Simulation summary

Task: estimate the r²SCAN result for Ge2 Pr3 Ru2 in Pbcm, orthorhombic.
Answer: shear modulus of elasticity 36 GPa and elastic modulus 97 GPa

Q: What does r²SCAN give for Ag1 Ti4 Zn1 in P4/mmm, tetragonal?
A: The shear modulus of elasticity is 58 GPa and the elastic modulus is 151 GPa.

Q: What does r²SCAN give for Al2VO5 in C2/c?
A: The shear modulus of elasticity is 135 GPa and the elastic modulus is 340 GPa.

Task: estimate the r²SCAN result for Al3 Au1 Ge2 Mg3 in P-62m, hexagonal.
Answer: shear modulus of elasticity 47 GPa and elastic modulus 120 GPa